Within PBEsol, Mg substituting for Ni at the Σ5 (310)[001] symmetric tilt grain boundary in fluorite NiSi2 (one solute atom per 0.92 nm²) (remark: not checked against measurements) is found to have an energy change on moving the solute from a substitutional site in bulk NiSi$_{2}$ to the most stable segregation site of -2.86 eV.